Calculated properties

Compound & Space group & System & Method & Remark & Reduction of the lattice thermal conductivity at 300 K [%] & Added thermal resistivity at 300 K [m K/kW] \\
\hline
β-SiC & - & O interstitial (O$_{i}$), neutral, defect concentration 1 × 10²⁰ cm⁻³ & r2SCAN + T-matrix and Boltzmann transport & this method missed its lab check; rough, as an atom is too loosely held to be harmonic & 49 & 1.9 \\
wurtzite AlN & - & Na interstitial (Na$_{i}$), charge state +1, free-carrier scattering neglected, defect concentration 1 × 10²⁰ cm⁻³, directionally averaged & r2SCAN + T-matrix and Boltzmann transport & this method missed its lab check on dopants that give free carriers; the defect's scattering is probably a little low & 38 & 1.7 \\
diamond cubic Si & Fd$\bar{3}$m, no. 227 & substitutional N (N$_{Si}$), charge state 0, 1 unpaired spin, N displaced from the lattice site, defect density 1e20 cm⁻³ & HSE06 (partly with r2SCAN force constants) + T-matrix and Boltzmann transport & the same calculation in r2SCAN missed its lab check; leaves out scattering by the defect's spin or reorientation; from a small supercell, whose images affect the defect strongly & 47 & 5.0 \\
zinc-blende GeSi & - & Mg-for-Ge substitution (Mg$_{Ge}$), ordered structure, -2 charge state, defect concentration 1×10²⁰ cm⁻³, electron-phonon scattering neglected & HSE06 (partly with r2SCAN force constants) + T-matrix and Boltzmann transport & the same calculation in r2SCAN missed its lab check on dopants that give free carriers; the change in the bonds probably reaches beyond the atoms calculated; the real, disordered material conducts heat much less well & 59 & 11 \\
ZnInGaO$_{4}$ & R3m, no. 160 & P-for-In substitution (P$_{In}$), orientationally averaged, ordered configuration, 1×10²⁰ cm⁻³ defects in the +2 charge state, without scattering by free carriers & r2SCAN + T-matrix and Boltzmann transport & this method missed its lab check on dopants that give free carriers; the defect's scattering is probably a little low; the real, disordered material conducts heat much less well; probably a little high, from the phonon mesh & 19 & 9.4 \\
monoclinic HfO$_{2}$ & P2$_{1}$/c, no. 14 & Al-for-Hf substitution (Al$_{Hf}$), charge state -1, free-carrier scattering neglected, defect concentration 1 × 10²⁰ cm⁻³, directionally averaged & PBEsol (partly with r2SCAN force constants) + T-matrix and Boltzmann transport & the same calculation in r2SCAN missed its lab check on dopants that give free carriers; the defect's scattering is probably a little low; the host's anharmonic force constants fit less well than usual & 15 & 13 \\
zinc-blende GaAs & F$\bar{4}$3m, no. 216 & O-for-As substitution (O$_{As}$), charge state 0, 1 unpaired spin, O displaced from the lattice site, defect density 1e20 cm⁻³ & r2SCAN + T-matrix and Boltzmann transport & this method missed its lab check; leaves out scattering by the defect's spin or reorientation & 52 & 25 \\
zinc-blende InP & - & Au-for-In substitution (Au$_{In}$), net charge -2 per defect, number density 1 x 10^20/cm^3, scattering by free charge carriers excluded & r2SCAN + T-matrix and Boltzmann transport & this method missed its lab check on dopants that give free carriers; the defect's scattering is probably a little low & 66 & 30 \\
C & Fd$\bar{3}$m, no. 227 & Fe interstitial (Fe$_{i}$), net charge -2 per defect, number density 1 x 10^20/cm^3, scattering by free charge carriers excluded & PBEsol (partly with r2SCAN force constants) + T-matrix and Boltzmann transport & the same calculation in r2SCAN missed its lab check on dopants that give free carriers; from a small supercell, whose images affect the defect strongly & 82 & 2.0 \\
bixbyite In$_{2}$O$_{3}$ & - & Fe interstitial (Fe$_{i}$), defect conc. 1E20/cm3, q = +3, 5 unpaired e⁻, excl. free-carrier scattering & r2SCAN + T-matrix and Boltzmann transport & this method missed its lab check on dopants that give free carriers; the defect's scattering is probably a little low; leaves out scattering by the defect's spin or reorientation & 50 & 76 \\
β-Ga$_{2}$O$_{3}$ & C2/m, no. 12 & In-for-Ga substitution (In$_{Ga}$), Ga(oct) site, charge state 0, [defect] = 1 × 10²⁰ cm⁻³, directional average & r2SCAN + T-matrix and Boltzmann transport & this method missed its lab check; probably a little high, from the phonon mesh & 9.5 & 5.6 \\
cubic BAs & F-43m & O on As's site, charge -1, 2 unpaired electrons, O relaxed off the site, no free-carrier scattering, 1e20 defects/cm³ & HSE06 (partly with r2SCAN force constants) + T-matrix and Boltzmann transport & the same calculation in r2SCAN missed its lab check on dopants that give free carriers; leaves out scattering by the defect's spin or reorientation; from a small supercell, whose images affect the defect strongly & 93 & 7.7 \\
alpha-Al$_{2}$O$_{3}$ & - & Cd-for-Al substitution (Cd$_{Al}$), charge state -1, free-carrier scattering neglected, defect concentration 1 × 10²⁰ cm⁻³, directionally averaged & r2SCAN + T-matrix and Boltzmann transport & this method missed its lab check on dopants that give free carriers; the defect's scattering is probably a little low; may not be converged in the phonon mesh & 29 & 10 \\
zinc-blende BN & - & Sn-for-B substitution (Sn$_{B}$), net charge +1 per defect, number density 1 x 10^20/cm^3, scattering by free charge carriers excluded & r2SCAN + T-matrix and Boltzmann transport & this method missed its lab check on dopants that give free carriers; the defect's scattering is probably a little low & 63 & 2.1 \\